First-principles data

Calculations on the initial uptake of bis(ethylbenzene)molybdenum with no inhibitor on bare Mo(110) vs. methylated a-SiO2 as a SiOCH model (2.8 nm⁻² Si-CH3, 1.4 nm⁻² OH) (precursor partial pressure 10 Pa) with transition-state theory on r2SCAN+rVV10 (no better than guessing on published processes) (remark: this method missed its lab check on sticking probabilities; first steps on ideal surfaces, not a film's selectivity; one patch of a glass that a learned potential made; the slab may have a lower form; this approach missed its lab check on selectivity; uptake on Mo(110) may be too high; uptake on SiOCH may be too low) yield a lg of the substrate-to-substrate uptake rate ratio, Mo(110) divided by SiOCH, T = 150 °C of 14.1.